Computed values

crystal; symmetry; case; method; remark; result
TaN; No. 187; Be incorporated on the N sublattice, rich limits set by the pure elements or spontaneous vacancies, ignoring other compounds; optB86b-vdW on r2SCAN geometries; "not checked against measurements; may not be converged with the cell's size"; "Be impurity formation energy in the Ta-rich limit, referenced to bulk Be 3.67 eV; Be impurity formation energy in the N-rich limit, referenced to bulk Be 6.34 eV"
NH3 adsorbed on Al/Cu-terminated θ-CuAl2(101); -; -; detailed balance with unit sticking on r2SCAN+rVV10//rev-vdW-DF2; the same calculation in rev-vdW-DF2 missed its lab check on binding energies; "log10 of the thermal desorption rate constant k_des in s⁻¹ at 200 °C 5.6; log10 of the thermal desorption rate constant k_des in s⁻¹ at 300 °C 7.2; log10 of the thermal desorption rate constant k_des in s⁻¹ at 400 °C 8.4"